First-principles data

MoIr3 in P63/mmc, (10-10) surface
functional: DFT-r2SCAN
work function: 5.19 eV

Y<sub>7</sub>Hg<sub>2</sub>Te<sub>2</sub> in Imm2
functional: r2SCAN+rVV10
remark: the magnetic order is undecided
net magnetic moment: 0.00 μB per atom

Er<sub>3</sub>InN in Pm-3m
functional: DFT-r2SCAN
width of the clear window above the lowest plasmon: 0.40 eV
width of the hyperbolic range of photon energy: 0.00 eV
chroma C*: 5
lightness L*: 78.4
redness a*: -2
yellowness b*: 5

Ba<sub>4</sub>ZrO<sub>6</sub> in R-3c
functional: an optimally tuned hybrid (PBE-based, with a spin-orbit correction)
calculated excess of the least direct gap over the band gap, by the optimally tuned hybrid: 0.00 eV